Computed values

Calculations on Ba4ZrN4 (P-1) with DFT (r2SCAN) yield a calculated density of 5.69 g/cc, a signed distance to the hull of all other phases (positive above) of 20 meV per atom and a crystal binding energy relative to isolated atoms of 4.68 eV/atom.
Calculations on CaCd2As2 (P-3m1) with DFT (r2SCAN) yield a calculated density of 5.69 g/cc, a signed distance to the hull of all other phases (positive above) of -86 meV per atom and a crystal binding energy relative to isolated atoms of 2.74 eV/atom. In the lab, CaCd2As2 (P-3m1) shows a density of 5.74 g/cm³ (CaAl2Si2 type, X-ray density, X-ray diffraction).
With revTPSS, we obtain for L12 ScPt3 (Pm-3m) a calculated density of 16.92 g/cc and a N(E_F) of 0.73 per eV per atom.
Calculations on GeAsS (P-1) with r²SCAN+rVV10 yield a calculated density of 4.11 g/cc, a signed distance to the hull of all other phases (positive above) of 80 meV per atom and a crystal binding energy relative to isolated atoms of 3.57 eV/atom.
With DFT (r2SCAN), we obtain for Rb2PdF6 (Fm-3m) a calculated density of 4.18 g/cc, a signed distance to the hull of all other phases (positive above) of -67 meV per atom and a crystal binding energy relative to isolated atoms of 3.55 eV/atom.
Calculations on ZrSnSi (C2/c) with DFT (r2SCAN) yield a calculated density of 6.65 g/cc, a signed distance to the hull of all other phases (positive above) of 296 meV per atom, a crystal binding energy relative to isolated atoms of 4.90 eV/atom and a N(E_F) of 0.33 per eV per atom.
Calculations on Lu6TeO12 (R-3) with DFT (r2SCAN) yield a calculated density of 9.24 g/cc, a signed distance to the hull of all other phases (positive above) of -37 meV per atom and a crystal binding energy relative to isolated atoms of 6.61 eV/atom.
With DFT (r2SCAN), we obtain for antiperovskite tetramanganese nitride a calculated density of 6.19 g/cc, a signed distance to the hull of all other phases (positive above) of -17 meV per atom, a crystal binding energy relative to isolated atoms of 3.85 eV/atom and a N(E_F) of 0.44 per eV per atom. When Mn4N (Pm-3m) is measured, the density is 6.76 g/cm³ (X-ray).
Calculations on TlGa(SeO4)2 (P321) with r²SCAN+rVV10 yield a calculated density of 5.22 g/cc and a crystal binding energy relative to isolated atoms of 3.81 eV/atom.
Calculations on farringtonite-type cobaltous phosphate (P21/c) with r²SCAN+U yield a calculated density of 3.80 g/cc and a signed distance to the hull of all other phases (positive above) of -46 meV per atom. Experiment gives Co3(PO4)2 (P21/c) a density of 3.8 g/cm³ (monoclinic).
Calculations on Fe3NiAs4 (Pm) with DFT (r2SCAN) yield a calculated density of 7.77 g/cc, a signed distance to the hull of all other phases (positive above) of 32 meV per atom, a crystal binding energy relative to isolated atoms of 3.90 eV/atom and a N(E_F) of 0.23 per eV per atom.
With rev-vdW-DF2, we obtain for Ca2Bi2O2Se3 (C2/m) a calculated density of 6.19 g/cc and a signed distance to the hull of all other phases (positive above) of 55 meV per atom.